Simulation summary

| crystal | symmetry | functional | average volume per atom [Å^3/atom] |
|---|---|---|---|
| Lu2ZrO5 | C2/m | DFT-r2SCAN | 13 |
| B2 cobalt aluminide | Pm-3m | DFT-r2SCAN | 11 |
| Ba2PdSi3 | Fmmm | DFT-r2SCAN | 26 |
| Si2Te | Cmcm | rev-vdW-DF2 | 26 |
| wurtzite-stannite copper zinc germanium sulfide | - | DFT-r2SCAN | 19 |
| Na2Mg5In3 | I4/mmm | r2SCAN+rVV10 | 25 |
| RuCu2Ga7 | P4/mnc | DFT-r2SCAN | 15 |
| Ba3MoN3 | P63/m | DFT-HSE06 | 25 |